DFT results

We ran r2SCAN+rVV10 on tetragonal AuCu2Fe2NiPt2 (space group No. 115) (1 + 1 superlattice) and found that its calculated band gap E_g is 0.00 eV.

When hexagonal InKO2 (space group No. 194) is calculated with DFT (PBEsol), the calculated band gap E_g is 2.21 eV.

When orthorhombic AsGeMgSb (space group No. 24) (1 + 1 superlattice) is calculated with LC-ωPBE, the calculated band gap E_g is 5.05 eV.

We ran HSE06 hybrid DFT on MgCdS2 (space group I-42d) and found that its calculated band gap E_g is 3.24 eV.

We ran HSEsol on an atomically thin sheet of HISeZr (two layers, parallel, Se over Zr) and found that its calculated band gap E_g is 0.92 eV.

When TiBrClI2 (space group Cmmm) (1 + 1 superlattice) is calculated with r2SCAN+D3(BJ), the calculated band gap E_g is 0.61 eV.

When tetragonal AlBi2GaSn (space group No. 129) (1 + 1 superlattice) is calculated with HSE06 hybrid DFT, the calculated band gap E_g is 0.00 eV.

We ran r2SCAN meta-GGA on an atomically thin sheet of GeP (two layers, turned 180°, P over Ge) and found that its calculated band gap E_g is 0.91 eV.